DFT results

methylated amorphous SiO2 (a model of SiOCH), with 2.8 Si-CH3 and 1.4 OH per nm², (2,4-dimethylpentadienyl)(ethylcyclopentadienyl)ruthenium adsorbed on a full inhibitor layer of butylphosphonic acid (bound by BuPO3H2 + OH* → PC4H10O3* + H2O; 0.7 per nm²), 1.45 nm² cell, gas at 10 Pa; transition-state theory on r2SCAN+rVV10 (remark: not checked against measurements; one patch of a glass that a learned potential made; the slab may have a lower form; with estimated vibrations); log10 θeq of the intact molecule at 250 °C, neglecting reactions: -7.6